We ran DFT (r2SCAN) on an O atom (bonded to 3 In and 1 Ga; 2.85 Å from the defect) at an O vacancy (charge +2; the missing O was bonded to 4 In; nearest metals In at 2.5 Å, In at 2.6 Å, In at 2.7 Å, In at 2.8 Å and Ga at 2.9 Å) in a-In-Ga-O (cation ratio In:Ga = 3:1) (remark: such values missed their lab check; a learned potential made the glass; the sign means little, as η is near 1) and found that its quadrupole coupling C_Q of ¹⁷O is 2.89 MHz and its field-gradient asymmetry η is 0.91. When the H$_3$O⁺-promoted hydrolysis of the Si–N bond of the Si3N4 model cluster Si(NH$_2$)$_3$-NH$_2$ in water (no additional explicit waters, 1 M etchant, associative pathway) is calculated with ωB97M-V/SMD//B3LYP-D4 (remark: this method missed its lab check; with so few waters the barrier may be far off; ωB97M-V's Si-N barriers are far below those from measured etch rates), the gas-phase electronic part of the Gibbs energy barrier at 25 °C is 29.7 kJ/mol, the continuum solvation part of the Gibbs energy barrier at 25 °C is 25.5 kJ/mol, the zero-point part of the Gibbs energy barrier at 25 °C is -3.2 kJ/mol, the thermal enthalpy part of the Gibbs energy barrier at 25 °C is -5.8 kJ/mol and the entropic (-TΔS) part of the Gibbs energy barrier at 25 °C is 16.0 kJ/mol. We ran DD-PBE0 on HSE06 geometries on a substitutional molybdenum impurity at the aluminum site in wurtzite AlN in P6$_3$mc, no. 186 (charge 0, spin 1/2, about Cs symmetry, nucleus: N with 3 Al at 1.87 to 1.89 Å and 1 Mo at 1.98 Å, 1.98 Å from the atom with the most spin, mean of 2 alike) (remark: the ground state is unsure; the sign means little, as η is near 1) and found that its quadrupole coupling eQVzz/h of ¹⁴N is -0.46 MHz. We ran HSE06 on r2SCAN+rVV10 geometries on Y,V co-doped antipolar orthorhombic Pbca HfO$_2$ with 3.12% Y and 3.12% V on the cation sites (fully relaxed Hf$_{30}$YVO$_{64}$ supercell, one special quasi-random structure) (remark: not checked against measurements) and found that its calculated band gap (counting any defect levels) is 3.10 eV. We ran DFT (r2SCAN) on an O atom (bonded to 2 Ga and 2 Zn; 3.46 Å from the defect) at an O vacancy (charge +2; the missing O was bonded to 2 Ga and 1 Zn; nearest metals Zn at 1.7 Å, Ga at 2.2 Å, Ga at 2.6 Å, Ga at 3.1 Å and Zn at 3.1 Å) in a-Ga-Zn-O (cation ratio Ga:Zn = 2:1) (remark: such values missed their lab check; a learned potential made the glass; includes a lasting rearrangement of the glass) and found that its quadrupole coupling C_Q of ¹⁷O is 2.10 MHz and its field-gradient asymmetry η is 0.02. We ran detailed balance with unit sticking on RPBE//rev-vdW-DF2 on HN(CH$_3$)$_2$ on the θ-CuAl$_2$(101) surface terminated by Al and Cu (remark: the same calculation in rev-vdW-DF2 missed its lab check on binding energies) and found that its log10 of the desorption rate constant in s⁻¹ (200 °C) is 12.7, its log10 of the desorption rate constant in s⁻¹ (300 °C) is 13.3 and its log10 of the desorption rate constant in s⁻¹ (400 °C) is 13.7. We ran r2SCAN on HSE06 geometries on an interstitial tantalum atom in alpha-Al$_2$O$_3$ in R-3c, no. 167 (charge +2, spin 1/2, about Ci symmetry, nucleus: O with 4 Al at 1.88 to 2.21 Å and 1 Ta at 2.08 Å, 2.08 Å from the atom with the most spin, mean of 2 alike) (remark: this charge is never the stable one) and found that its quadrupole coupling eQVzz/h of ¹⁷O is -1.15 MHz and its net spin on the atom (in its Voronoi cell) is 0.032 electrons. When the 11 O atoms (those within 4 Å of the defect) at an O vacancy (charge +2; the missing O was bonded to 2 In and 1 Zn; nearest metals Zn at 2.2 Å, In at 2.3 Å, In at 2.4 Å, Zn at 2.7 Å and In at 3.0 Å) in amorphous In-Ga-Zn-O (In:Ga:Zn = 3:1:2) is calculated with DFT (r2SCAN) (remark: not checked against measurements; a learned potential made the glass; includes a lasting rearrangement of the glass; without the cell's charged background, about 0.2 eV higher per unit of positive charge), the mean initial-state O 1s binding-energy shift (relative to the same atoms without the defect) is 0.21 eV. When the reaction HCl(g) → Cl(surface) + 1/2 H2(g) on rearranged clean β-Si$_3$N$_4$(0001) + 9.3 Cl(ads) per nm² (in-plane supercell area: 1.50 nm2) is calculated with RPBE//r2SCAN+rVV10 (remark: not checked against measurements; a rebuilt layer, which a real surface needn't reach; its edge-sharing tetrahedra may be unusually reactive), the mean reaction energy (from zero up to this coverage) is -0.33 eV. We ran r2SCAN+rVV10 on a free-standing (0001) film of 8 cation layers cut from hexagonal (P-3m1) La2O3 (indexed on a 3.9 × 3.9 × 6.1 Å cell, bare) (remark: not checked against measurements) and found that its mean bond length in cation layer 1 (counted from the surface, mean of both faces) is 2.438 Å, its mean bond length in cation layer 2 (counted from the surface, mean of both faces) is 2.451 Å, its mean bond length in cation layer 3 (counted from the surface, mean of both faces) is 2.450 Å and its mean bond length in cation layer 4 (counted from the surface, mean of both faces) is 2.450 Å. We ran DFT (r2SCAN) on a Ga atom (with a share of the trapped electrons; neighbours O at 1.88, 1.90, 2.05 and 2.14 Å; nearest metal Ga at 2.44 Å; 3.93 Å from the defect) at an O vacancy holding one H (charge -1; as H on metal; the missing O was bonded to 1 In, 2 Ga and 1 Zn; nearest metals Ga at 1.7 Å, Zn at 2.1 Å, In at 2.3 Å, Ga at 2.6 Å and Ga at 3.4 Å) in amorphous In-Ga-Zn oxide (In:Ga:Zn = 1:4:1) (remark: such values missed their lab check; a learned potential made the glass; metals trap two of the electrons, and in HSE06 such forms are almost never as stable as charge +1; includes a lasting rearrangement of the glass) and found that its quadrupole coupling C_Q of ⁷¹Ga is -25.9 MHz and its field-gradient asymmetry η is 0.46. When a C atom (bonded to 2 O and C) of intact adsorbed acetic acid on clean anatase TiO$_2$(101) (adsorbed at an areal density of 0.86/nm²) is calculated with HSE06 ΔSCF on r2SCAN+rVV10 geometries (remark: not checked against measurements; less sure, as electrons probably drifted into a level that the hole pulls down), the core-level C 1s binding-energy shift (relative to C bonded to 2 O and C in gaseous AcOH) is -0.22 eV. We ran DFT (r2SCAN) on a Ga atom (bonded to 5 O; 3.04 Å from the defect) at an O vacancy with one H 2.6 Å away (charge -1; as H on metal; the missing O was bonded to 1 In, 1 Ga and 1 Zn; the metals nearest to the vacant site are In at 1.5 Å, Ga at 1.6 Å, Ga at 2.6 Å, Ga at 3.5 Å and Ga at 3.6 Å) in amorphous InGaZnO$_4$ (a-InGaZnO$_4$) (remark: such values missed their lab check; a learned potential made the glass; the structure isn't a minimum in HSE06; metals trap two of the electrons, and in HSE06 such forms are almost never as stable as charge +1) and found that its quadrupole coupling C_Q of ⁷¹Ga is 9.6 MHz and its field-gradient asymmetry η is 0.65. We ran DD-PBE0 on HSE06 geometries on a substitutional vanadium impurity at the gallium site in zinc-blende GaAs in F-43m, no. 216 (charge -1, spin 3/2, about C3v symmetry, nucleus: As with 3 Ga at 2.42 Å and 1 V at 2.50 Å, 2.5 Å from the atom with the most spin) (remark: the isotropic part lacks core polarization) and found that its isotropic ⁷⁵As hyperfine coupling a is -25.6 MHz and its axial ⁷⁵As hyperfine coupling b (A∥ = a + 2b) is -3.19 MHz. When the oxidative attack of HO$_2$⁻ on the Si–Si bond of the Si(SiH$_3$)(OH)$_2$–SiH$_3$ cluster model of Si in water (reactants plus 2 explicit H2O, etchant conc. 1 M, multistep oxidative route) is calculated with ωB97M-V/C-PCM//B3LYP-D4 (remark: this method missed its lab check), the Gibbs energy barrier at 25 °C (largest rise from the reactants or any minimum reached first) is 22.9 kJ/mol and the log10 of the Eyring rate per bond in s⁻¹ (25 °C, 1 mol/L of etchant) is 8.8. We ran PBEsol on r2SCAN geometries on an extra La atom in amorphous Ni55W45 (relaxed from the largest voids, mean over sites) (remark: not checked against measurements; a learned potential made the glass) and found that its solution energy (against bulk La) is 1.89 eV and its solution energy at the easiest hop's saddle (against bulk La) is 4.36 eV.